DFT results

W₂MoSe₉ (Cmmm, orthorhombic) | PET-OMAD-S (machine-learned potential) | shear modulus (Hill average): 24.56 GPa | Young's modulus (Hill average): 64.94 GPa | Poisson's ratio (Hill average): 0.322 | longitudinal speed of sound in a polycrystal: 4.253 km/s | transverse speed of sound in a polycrystal: 2.179 km/s | elastic Debye temperature: 230.3 K